[RPBE] niobium disilicide (NbSi2) (space group P6222), off-center H on Si's site (remark: not checked against measurements): formation energy above that of the most favorable H site, at the Nb-rich extreme where the formation energy of a native defect falls to zero = 0.30 eV, formation energy above that of the most favorable H site, at the Si-rich extreme where the formation energy of a native defect falls to zero = 2.72 eV, ΔEf relative to the most stable H site (midpoint chemical potentials) = 1.35 eV